Calculated properties

At the PBEsol ΔSCF on r²SCAN geometries level, an O atom (bonded to 1 Si at 1.63 Å, 1 Hf at 2.04 Å and 1 Ti at 2.07 Å; bonded to the added Si; 2.0 Å into the monoclinic HfO2(001) from the electrode's outer plane) at Si on Hf's site (2.9 Å into the monoclinic HfO2(001) from the electrode's outer plane) in a stack of m-HfO2(001) between two Ti3AlC(001) contacts (remark: atoms' shifts narrowly missed their lab check; one small model of the interface; the stack's own moments are left out; the oxide's binding energies are probably too high) shows an O 1s CEBE (zero at EF, scale calibrated to one measured line) of 532.07 eV. According to PBE0-D3(BJ) on r²SCAN+rVV10 geometries, the reaction In-O + HBr → In-Br + H-O of one molecule with one In-O bond in amorphous In2O3 (at one 2.24 Å bond picked as typical, with the attacked In bonded to 6 O, and the leaving O to 4 In at angles of 90°, 110° and 167° to the bond) (remark: a learned potential made the glass; the molecule falls apart with no barrier) has a calculated Eg (supercell, Γ, product state) of 2.84 eV. At the r²SCAN molecular dynamics level, the recoil ejection of B from the surface of free monolayer of h-BN (kick 50° from the outward normal at a random open azimuth to the B atom, which has 3 B-N bonds to the surface and is outermost, 4.06 nm² cell at 0 K, one trajectory after a recoil of 20.46 eV) shows a potential energy change at 4.53 fs of 6.20 eV, a potential energy change at 8.9 fs of 10.10 eV, a potential energy change at 15.17 fs of 13.56 eV, a potential energy change at 21.81 fs of 14.75 eV, a potential energy change at 32.14 fs of 16.35 eV and a potential energy change at 49.56 fs of 17.50 eV. According to PBEsol ΔSCF on r²SCAN+rVV10 geometries, a surface Hf atom (bonded to 4 F and 4 O; 2.2 Å below the adsorbate-free surface's top heavy atom) beside intact adsorbed ClF3 on fluorinated monoclinic HfO2(-111) surface (18.3 F/nm²) (coverage 0.76 per nm²) (remark: its lab check passed, but had no case like this; the surface is metastable, as it has a lower form; partly dissociated, with a bond stretched by over 18%; a bond of the surface opens; less sure for a transition metal in a compound) has a Hf 4f7/2 chemical shift referenced to the substrate's own Hf 4f7/2 line of 0.91 eV. According to PBEsol with spin–orbit coupling + Landauer transport, Ti at the Σ3 (112)[1-10] symmetric tilt grain boundary in fcc Ir (substituting for Ir, 2.76 solute atoms per nm²) (remark: the same calculation in r2SCAN missed its lab check on pure metals' clean boundaries; the solute hardly binds there; the solute's site lies off the boundary plane; may not be converged) has an additional specific resistance due to the solute of 0.158 fΩ m², a RA of 0.760 fΩ m², an average probability of electron reflection of 59.1 % and a Landauer conductance per unit cross-sectional area of 0.7776 ×10¹⁵ S/m². At the r²SCAN level, a Zn atom (bonded to 4 O; 3.51 Å from the defect) at an O vacancy (charge +2; the missing O was bonded to 1 In and 3 Zn; nearest metals Zn at 2.0 Å, Zn at 2.2 Å, Zn at 2.5 Å, In at 2.6 Å and In at 3.3 Å) in amorphous InZnO_x (In/Zn = 1/5) (remark: not checked against measurements; a learned potential made the glass; without the cell's charged background, about 0.2 eV higher per unit of positive charge; with the core hole its sign may differ) shows an initial-state Zn 1s binding energy relative to the average for zinc in the defect-free film of 0.24 eV and an initial-state zinc 1s core-electron binding energy minus that of the same atom without the defect of 0.26 eV. At the r²SCAN level, a P(Mg) center in ordered Mg0.25Zn0.75Se (No. 215) (an ordered alloy) shows a P local moment for q = 0 (PAW sphere) of 0.33 Bohr magnetons. According to r²SCAN+rVV10, the reaction Si-N + HBr → Si-Br + H-N of one molecule with one Si-N bond in Si52N56H16 supercell representing Si-rich amorphous SiN:H with 13 at% H (at one 1.78 Å bond picked for a low transition state, with the attacked Si bonded to 3 N and 1 Si, and the leaving N to 3 Si at angles of 103° and 113° to the bond, at the transition state) (remark: the glass is a bond-switching model; the attacked bond doesn't fully break) has an imag. freq. (rest of host fixed) of 477 cm-1, a separation between the Si under attack and the departing N of 1.83 angstrom, a Si(attacked)–Br(molecule) distance of 3.39 angstrom, an internuclear distance r from the transferred H to the Br of the attacking molecule of 1.61 angstrom and a distance d(N–H) between the leaving and transferred atoms of 1.47 angstrom.